- gaseous GaMe2(CH2tBu), name: dimethyl(neopentyl)gallium: binary-encounter-Bethe (BEB) theory on Hartree-Fock orbitals with an ωB97M-V threshold (remark: not checked against measurements) Maxwell-averaged electron ionisation rate coefficient ⟨σv⟩ at Te = 2 eV 4.5e-16 m³/s, Maxwell-averaged electron ionisation rate coefficient ⟨σv⟩ at Te = 3 eV 3.8e-15 m³/s, Maxwell-averaged electron ionisation rate coefficient ⟨σv⟩ at Te = 5 eV 2.6e-14 m³/s, Maxwell-averaged electron ionisation rate coefficient ⟨σv⟩ at Te = 10 eV 1.5e-13 m³/s
- gaseous Sb(SH), name: (sulfanyl)antimony: binary-encounter-Bethe (BEB) theory on Hartree-Fock orbitals with an ωB97M-V threshold (remark: not checked against measurements) Maxwell-averaged electron ionisation rate coefficient ⟨σv⟩ at Te = 2 eV 7.3e-16 m³/s, Maxwell-averaged electron ionisation rate coefficient ⟨σv⟩ at Te = 3 eV 4.4e-15 m³/s, Maxwell-averaged electron ionisation rate coefficient ⟨σv⟩ at Te = 5 eV 2.2e-14 m³/s, Maxwell-averaged electron ionisation rate coefficient ⟨σv⟩ at Te = 10 eV 8.7e-14 m³/s
- gaseous SiH3(NSi2H6), name: trisilylamine (TSA): binary-encounter-Bethe (BEB) theory on Hartree-Fock orbitals with an ωB97M-V threshold (remark: not checked against measurements) Maxwell-averaged electron ionisation rate coefficient ⟨σv⟩ at Te = 2 eV 2.6e-16 m³/s, Maxwell-averaged electron ionisation rate coefficient ⟨σv⟩ at Te = 3 eV 2.4e-15 m³/s, Maxwell-averaged electron ionisation rate coefficient ⟨σv⟩ at Te = 5 eV 1.8e-14 m³/s, Maxwell-averaged electron ionisation rate coefficient ⟨σv⟩ at Te = 10 eV 9.7e-14 m³/s
- gaseous Nb(SiH3)Cl4, name: tetrachloro(silyl)niobium: binary-encounter-Bethe (BEB) theory on Hartree-Fock orbitals with an ωB97M-V threshold (remark: not checked against measurements; Hartree-Fock's electronic state may differ from DFT's) Maxwell-averaged electron ionisation rate coefficient ⟨σv⟩ at Te = 2 eV 3.4e-16 m³/s, Maxwell-averaged electron ionisation rate coefficient ⟨σv⟩ at Te = 3 eV 3.3e-15 m³/s, Maxwell-averaged electron ionisation rate coefficient ⟨σv⟩ at Te = 5 eV 2.4e-14 m³/s, Maxwell-averaged electron ionisation rate coefficient ⟨σv⟩ at Te = 10 eV 1.3e-13 m³/s
- gaseous SeOBr, name: bromooxoselenium: binary-encounter-Bethe (BEB) theory on Hartree-Fock orbitals with an ωB97M-V threshold (remark: not checked against measurements) Maxwell-averaged electron ionisation rate coefficient ⟨σv⟩ at Te = 2 eV 2.1e-16 m³/s, Maxwell-averaged electron ionisation rate coefficient ⟨σv⟩ at Te = 3 eV 1.8e-15 m³/s, Maxwell-averaged electron ionisation rate coefficient ⟨σv⟩ at Te = 5 eV 1.2e-14 m³/s, Maxwell-averaged electron ionisation rate coefficient ⟨σv⟩ at Te = 10 eV 6.1e-14 m³/s
- gaseous Zn(NEtMe), name: (ethylmethylamido)zinc: binary-encounter-Bethe (BEB) theory on Hartree-Fock orbitals with an ωB97M-V threshold (remark: not checked against measurements) Maxwell-averaged electron ionisation rate coefficient ⟨σv⟩ at Te = 2 eV 7.8e-16 m³/s, Maxwell-averaged electron ionisation rate coefficient ⟨σv⟩ at Te = 3 eV 4.4e-15 m³/s, Maxwell-averaged electron ionisation rate coefficient ⟨σv⟩ at Te = 5 eV 2.2e-14 m³/s, Maxwell-averaged electron ionisation rate coefficient ⟨σv⟩ at Te = 10 eV 1e-13 m³/s
- gaseous CH2=C=CH2, name: allene: binary-encounter-Bethe (BEB) theory on Hartree-Fock orbitals with an ωB97M-V threshold (remark: not checked against measurements) Maxwell-averaged electron ionisation rate coefficient ⟨σv⟩ at Te = 2 eV 2.4e-16 m³/s, Maxwell-averaged electron ionisation rate coefficient ⟨σv⟩ at Te = 3 eV 1.8e-15 m³/s, Maxwell-averaged electron ionisation rate coefficient ⟨σv⟩ at Te = 5 eV 1e-14 m³/s, Maxwell-averaged electron ionisation rate coefficient ⟨σv⟩ at Te = 10 eV 5.1e-14 m³/s
- gaseous SiH3(SH), name: (sulfanyl)silane: binary-encounter-Bethe (BEB) theory on Hartree-Fock orbitals with an ωB97M-V threshold (remark: not checked against measurements) Maxwell-averaged electron ionisation rate coefficient ⟨σv⟩ at Te = 2 eV 2.3e-16 m³/s, Maxwell-averaged electron ionisation rate coefficient ⟨σv⟩ at Te = 3 eV 1.9e-15 m³/s, Maxwell-averaged electron ionisation rate coefficient ⟨σv⟩ at Te = 5 eV 1.3e-14 m³/s, Maxwell-averaged electron ionisation rate coefficient ⟨σv⟩ at Te = 10 eV 6.3e-14 m³/s
- gaseous MoH(CO)4, name: tetracarbonylhydridomolybdenum: binary-encounter-Bethe (BEB) theory on Hartree-Fock orbitals with an ωB97M-V threshold (remark: not checked against measurements; its ionization threshold is unsure; Hartree-Fock's electronic state may differ from DFT's) Maxwell-averaged electron ionisation rate coefficient ⟨σv⟩ at Te = 2 eV 6.1e-16 m³/s, Maxwell-averaged electron ionisation rate coefficient ⟨σv⟩ at Te = 3 eV 3.8e-15 m³/s, Maxwell-averaged electron ionisation rate coefficient ⟨σv⟩ at Te = 5 eV 2e-14 m³/s, Maxwell-averaged electron ionisation rate coefficient ⟨σv⟩ at Te = 10 eV 1e-13 m³/s
- gaseous InH2, name: indium dihydride: binary-encounter-Bethe (BEB) theory on Hartree-Fock orbitals with an ωB97M-V threshold (remark: not checked against measurements) Maxwell-averaged electron ionisation rate coefficient ⟨σv⟩ at Te = 2 eV 5.3e-16 m³/s, Maxwell-averaged electron ionisation rate coefficient ⟨σv⟩ at Te = 3 eV 2.8e-15 m³/s, Maxwell-averaged electron ionisation rate coefficient ⟨σv⟩ at Te = 5 eV 1.3e-14 m³/s, Maxwell-averaged electron ionisation rate coefficient ⟨σv⟩ at Te = 10 eV 5e-14 m³/s
- gaseous CHClBrI, name: bromochloroiodomethane: binary-encounter-Bethe (BEB) theory on Hartree-Fock orbitals with an ωB97M-V threshold (remark: not checked against measurements) Maxwell-averaged electron ionisation rate coefficient ⟨σv⟩ at Te = 2 eV 4.7e-16 m³/s, Maxwell-averaged electron ionisation rate coefficient ⟨σv⟩ at Te = 3 eV 3.8e-15 m³/s, Maxwell-averaged electron ionisation rate coefficient ⟨σv⟩ at Te = 5 eV 2.3e-14 m³/s, Maxwell-averaged electron ionisation rate coefficient ⟨σv⟩ at Te = 10 eV 1.1e-13 m³/s
- gaseous RuOF2, name: difluorooxoruthenium: binary-encounter-Bethe (BEB) theory on Hartree-Fock orbitals with an ωB97M-V threshold (remark: not checked against measurements; Hartree-Fock's electronic state may differ from DFT's) Maxwell-averaged electron ionisation rate coefficient ⟨σv⟩ at Te = 2 eV 4.8e-17 m³/s, Maxwell-averaged electron ionisation rate coefficient ⟨σv⟩ at Te = 3 eV 5.2e-16 m³/s, Maxwell-averaged electron ionisation rate coefficient ⟨σv⟩ at Te = 5 eV 4.6e-15 m³/s, Maxwell-averaged electron ionisation rate coefficient ⟨σv⟩ at Te = 10 eV 3.2e-14 m³/s
- gaseous RuOI, name: iodooxoruthenium: binary-encounter-Bethe (BEB) theory on Hartree-Fock orbitals with an ωB97M-V threshold (remark: not checked against measurements; its ionization threshold is unsure; Hartree-Fock's electronic state may differ from DFT's; a ground state's spin is unsure) Maxwell-averaged electron ionisation rate coefficient ⟨σv⟩ at Te = 2 eV 5.5e-16 m³/s, Maxwell-averaged electron ionisation rate coefficient ⟨σv⟩ at Te = 3 eV 3.8e-15 m³/s, Maxwell-averaged electron ionisation rate coefficient ⟨σv⟩ at Te = 5 eV 2.1e-14 m³/s, Maxwell-averaged electron ionisation rate coefficient ⟨σv⟩ at Te = 10 eV 9.1e-14 m³/s
- gaseous Si(vinyl)F, name: fluoro(vinyl)silicon: binary-encounter-Bethe (BEB) theory on Hartree-Fock orbitals with an ωB97M-V threshold (remark: not checked against measurements) Maxwell-averaged electron ionisation rate coefficient ⟨σv⟩ at Te = 2 eV 3.5e-16 m³/s, Maxwell-averaged electron ionisation rate coefficient ⟨σv⟩ at Te = 3 eV 2.4e-15 m³/s, Maxwell-averaged electron ionisation rate coefficient ⟨σv⟩ at Te = 5 eV 1.3e-14 m³/s, Maxwell-averaged electron ionisation rate coefficient ⟨σv⟩ at Te = 10 eV 6.3e-14 m³/s
- gaseous TiF4(NHMe2), name: (dimethylamine)tetrafluorotitanium: binary-encounter-Bethe (BEB) theory on Hartree-Fock orbitals with an ωB97M-V threshold (remark: not checked against measurements; Hartree-Fock's electronic state may differ from DFT's) Maxwell-averaged electron ionisation rate coefficient ⟨σv⟩ at Te = 2 eV 6.6e-17 m³/s, Maxwell-averaged electron ionisation rate coefficient ⟨σv⟩ at Te = 3 eV 8.1e-16 m³/s, Maxwell-averaged electron ionisation rate coefficient ⟨σv⟩ at Te = 5 eV 8e-15 m³/s, Maxwell-averaged electron ionisation rate coefficient ⟨σv⟩ at Te = 10 eV 6e-14 m³/s
- gaseous FeCpMe(CO), name: carbonyl(cyclopentadienyl)(methyl)iron: binary-encounter-Bethe (BEB) theory on Hartree-Fock orbitals with an ωB97M-V threshold (remark: not checked against measurements; Hartree-Fock's electronic state may differ from DFT's) Maxwell-averaged electron ionisation rate coefficient ⟨σv⟩ at Te = 2 eV 7.1e-16 m³/s, Maxwell-averaged electron ionisation rate coefficient ⟨σv⟩ at Te = 3 eV 4.5e-15 m³/s, Maxwell-averaged electron ionisation rate coefficient ⟨σv⟩ at Te = 5 eV 2.5e-14 m³/s, Maxwell-averaged electron ionisation rate coefficient ⟨σv⟩ at Te = 10 eV 1.2e-13 m³/s